Task: estimate the DFT-r2SCAN result for neutral V$_\text{O}$ in rhombohedral LiAsO$_3$ (lithium metaarsenate) in R3c, #161 (μ_O at the O-rich limit).
Answer: E$_{form}$ 3.09 eV

Task: estimate the r2SCAN+rVV10 result for neutral V$_\text{Ti}$ in orthorhombic Ti$_2$PbO$_5$ in Pmmn, #59 (μ_Ti at the Ti-rich limit).
Answer: E$_{form}$ 11.96 eV

Q: What does DFT-r2SCAN give for a neutral S vacancy in Bi3AsS3 in P21/m (S-rich)?
A: The E$_{form}$ is 1.48 eV.

Q: What does r2SCAN+rVV10 give for neutral V$_\text{Zn}$ in trigonal BaZnO$_2$ (barium zincate) in P3$_1$21, #152 (μ_Zn at the Zn-rich limit)?
A: The E$_{form}$ is 5.33 eV.

Task: estimate the DFT-r2SCAN result for neutral V$_\text{N}$ in cubic Ti$_3$MgN$_4$ in Pm$\bar{3}$m, #221 (μ_N at the N-rich limit).
Answer: E$_{form}$ 2.94 eV

Q: What does r2SCAN+rVV10 give for neutral V$_\text{Se}$ in monoclinic WNb$_3$Se$_8$ in Cm, #8 (μ_Se at the Se-rich limit)?
A: The E$_{form}$ is 2.52 eV.

Task: estimate the r2SCAN+rVV10 result for neutral V$_\text{Se}$ in monoclinic HgGeSe in P2$_1$/m, #11 (μ_Se at the Se-rich limit).
Answer: E$_{form}$ 1.53 eV

Task: estimate the DFT-r2SCAN result for neutral V$_\text{Si}$ in rhombohedral MnSiF$_6$ (manganese fluorosilicate) in R$\bar{3}$, #148 (μ_Si at the Si-rich limit).
Answer: E$_{form}$ 12.30 eV

Task: estimate the r2SCAN+rVV10 result for neutral V$_\text{S}$ in monoclinic ZnCu$_2$GeTe$_2$S$_2$ in C2, #5 (μ_S at the S-rich limit).
Answer: E$_{form}$ 2.55 eV

Q: What does DFT-r2SCAN give for a neutral Al vacancy in V2AlC MAX phase in P63/mmc (Al-rich)?
A: The E$_{form}$ is 2.99 eV.

Q: What does DFT-r2SCAN give for a neutral Zn vacancy in LiZnP in F-43m (Zn-rich)?
A: The E$_{form}$ is 2.15 eV.

Task: estimate the DFT-r2SCAN result for neutral V$_\text{N}$ in monoclinic Hf$_6$N$_5$ in C2/m, #12 (μ_N at the N-rich limit).
Answer: E$_{form}$ 3.42 eV

Task: estimate the DFT-r2SCAN result for neutral V$_\text{La}$ in tetragonal Zn$_2$Ag$_4$La in I4/mmm, #139 (μ_La at the La-rich limit).
Answer: E$_{form}$ 2.45 eV

Task: estimate the DFT-r2SCAN result for neutral V$_\text{S}$ in triclinic InZn$_3$AgS$_5$ in P1, #1 (μ_S at the S-rich limit).
Answer: E$_{form}$ 2.50 eV

Task: estimate the DFT-r2SCAN result for neutral V$_\text{Cu}$ in orthorhombic AgCu$_2$La$_2$ in Cmmm, #65 (μ_Cu at the Cu-rich limit).
Answer: E$_{form}$ 0.64 eV

Task: estimate the r2SCAN+rVV10 result for neutral V$_\text{W}$ in rhombohedral W$_2$Ta$_2$O$_{11}$ in R$\bar{3}$m, #166 (μ_W at the W-rich limit).
Answer: E$_{form}$ 12.60 eV